DFT results

Calculations on an adatom of S on free-standing monolayer GeS (puckered) with rev-vdW-DF2 yield a favored charge state with the Fermi energy at the gap centre of 0.00 e.